Computed values

- IrAl (Pm-3m), Ir vacancy: DFT-r2SCAN defect relaxation volume (108-site supercell) -5.8 Å^3
- ferroelectric orthorhombic HfO2, interstitial H atom adjacent to substitutional N on the O site, most stable geometry for each charge state: DD-r2SCAN (remark: not checked against measurements) relaxation volume of the defect with charge 0 2.5 Å^3, dE_f/dε for biaxial strain in the (001) plane, tension positive, q = 0 -54 meV/%, strain derivative of the defect formation energy under uniaxial tension along [100], charge state 0 -18 meV/%
- diamond-cubic Ge (Fd-3m), substitutional Ga, most stable geometry for each charge state: DD-r2SCAN relaxation volume of the defect with charge -1, electron chemical potential at the VBM 0.6 Å^3, charge-state -1 relaxation volume, Fermi level pinned to the conduction band edge -7.1 Å^3, biaxial strain coefficient of the formation energy ((001) plane, tensile strain positive) in charge state -1, Fermi energy at the valence-band maximum -4 meV/%, slope of defect formation energy vs. tensile strain, uniaxial stress along [110], charge -1, Fermi level at the valence band edge -2 meV/%
- InGaZnO4 (P2/m), Li on Zn's site next to Sn on In's site, with its cations ordered, in its lowest form at each charge: HSEsol (remark: the pair may not be bound; not checked against measurements) relaxation volume of the defect with charge +1, electron chemical potential at the VBM -1.0 Å^3, charge-state +1 relaxation volume, Fermi level pinned to the conduction band edge 2.7 Å^3
- diamond cubic Si (Fd-3m), Fe on Si's site, in its lowest form at each charge: DFT-HSE06 relaxation volume of the defect with charge +1, electron chemical potential at the VBM 2.0 Å^3, charge-state +1 relaxation volume, Fermi level pinned to the conduction band edge -0.9 Å^3, minimum dE_f/dε over defect orientations for biaxial tensile strain in the (001) plane, q = +1, EF at the VBM -60 meV/%, largest (most positive) strain derivative of the formation energy among defect orientations, (001) biaxial tension, charge state +1, Fermi level at the valence band maximum 75 meV/%, lowest slope of formation energy vs. tensile strain among defect orientations, uniaxial stress along [110], charge +1, Fermi level at the valence band maximum -28 meV/%, max. dE_f/dε over orientations (uniaxial stress ∥ [110], tensile ε > 0, q = +1, EF = E_VBM) 35 meV/%
- hcp Ru (P63/mmc), substitutional Cr: DFT-PBEsol (remark: this method missed its lab check) relaxation volume -1.8 Å^3, rate of change of formation energy with (001) in-plane biaxial tensile strain 56 meV/%, slope of defect formation energy vs. axial tensile strain, uniaxial stress in the [100] direction 21 meV/%
- 4H-SiC, substitutional Se on the C site, most stable geometry for each charge state: DFT-r2SCAN (remark: not checked against measurements) relaxation volume of the defect with charge 0 14.9 Å^3, dE_f/dε for biaxial strain in the (001) plane, tension positive, q = 0 -410 meV/%, strain derivative of the defect formation energy for uniaxial stress along [100] (tensile strain positive), charge state 0, minimum over defect orientations -177 meV/%, strain derivative of the defect formation energy for uniaxial stress along [100] (tensile strain positive), charge state 0, maximum over defect orientations -138 meV/%
- bixbyite In2O3, interstitial N atom, ground-state configuration along the migration path: DFT-HSE06 (remark: a rival form or path lies close; not checked against measurements) relaxation volume of the defect with charge +3, electron chemical potential at the VBM 17.8 Å^3, charge-state +3 relaxation volume, Fermi level pinned to the conduction band edge 35.6 Å^3